RuCoPt2Si8 in P2/m, No. 10 was studied in LDA, where its crystallographic density D_x equals 7.409 g/cm³, its avg. NN distance r_NN equals 2.339 Å, its unit-cell parameter a equals 6.837 Å, its cell parameter along the b axis equals 3.892 Å, its unit cell dimension c equals 6.935 Å and its angle between the a and c axes of the conventional cell equals 109.8 °.